First-principles data

[r2SCAN molecular dynamics] Si2N2O, recoiling Si atom, sinoite structure, axes c < b < a, bonded to 3 N and 1 O, 200-atom cell at 0 K, kicked along [-0.25 0.69 1], 46° from pointing at a bonded neighbour, on a line that passes 0.5 Å from the O atom 3.3 Å ahead, one trajectory after a recoil of 46.9 eV: recoil atom kinetic energy after 37.13 fs = 4.58 eV, recoil atom kinetic energy after 54.69 fs = 1.77 eV, recoil atom kinetic energy after 82.48 fs = 0.37 eV, recoil atom kinetic energy after 122.83 fs = 1.13 eV, recoil atom kinetic energy after 184.75 fs = 2.10 eV, recoil atom kinetic energy after 275.48 fs = 0.18 eV